{"formula": "LiPb2Br4Cl", "sg": "No. 12", "xc": "r2SCAN+rVV10", "density of states effective mass for electrons [m_0]": 0.37, "conduction-band effective DOS at 300 K [cm⁻³]": 5.8e+18, "energy difference between the first and second conduction bands [eV]": 0.94, "effective mass of holes [m_0]": 1.2, "DOS effective mass m*_DOS (holes) [m_0]": 1.6, "valence band effective density of states N_v at 300 K [cm⁻³]": 5.1e+19}
{"formula": "CaIn2As2", "sg": "R-3m", "xc": "HSE06", "theoretical band-gap energy [eV]": 0.5}
{"formula": "CaHfSb2", "sg": "No. 166", "xc": "r2SCAN+rVV10", "bulk modulus K [GPa]": 62}
{"formula": "NiAu5Zn6", "sg": "No. 71", "xc": "r²SCAN", "ε_2^inter(3 eV)": 9.6, "ε_2^inter(5 eV)": 5.0}